At the Boltzmann equation in r2SCAN level, triclinic Sn₂As₅ in P-1 (remark: without scattering by electrons; metallic, and in good metals electrons carry most of the heat; the lattice part leaves out scattering by electrons, so may be too high) shows a κ_ph anisotropy (most conductive over least conductive direction) at room temperature in r2SCAN of 3.5, a lowest directional κ_L at room temperature (r2SCAN) of 1.04 W/mK and an average lattice thermal conductivity at room temperature from the Boltzmann transport equation with r2SCAN of 2.64 W/mK.
At the Boltzmann equation in r2SCAN level, CeCuS2 in P21/c (remark: without scattering by spins) shows a κ_ph anisotropy (most conductive over least conductive direction) at room temperature in r2SCAN of 1, a lowest directional κ_L at room temperature (r2SCAN) of 1.08 W/mK and an average lattice thermal conductivity at room temperature from the Boltzmann transport equation with r2SCAN of 1.10 W/mK.